Calculated properties

With PET-MAD-S 1.6 (machine-learned potential), we obtain for a neutral Si-on-Pt antisite in PtNi3Si4 in R3 (32-atom cell, from the pure elements) an energy of formation of 3.0 eV. With PET-OMat-S (machine-learned potential), we obtain for a neutral nitrogen monovacancy (V_N) (site 6 of 7) in Hf7ZrCN7 in P1, no. 1 (32-site supercell, all Δμ = 0 relative to the elemental phases) an energy of formation of 3.3 eV. Calculations on a neutral oxygen monovacancy (V_O) in alpha-TeO2 in P41212, no. 92 (tellurium-rich, 24 atoms/cell) with PBE (remark: doubtful: it includes the strain energy of another functional's geometry) yield an energy of formation of 0.9 eV. Calculations on a neutral nitrogen monovacancy (V_N) in WC-type NbN in P-6m2, no. 187 (niobium-rich, 36 atoms/cell) with PET-OMAD-S (machine-learned potential) yield an energy of formation of 1.0 eV.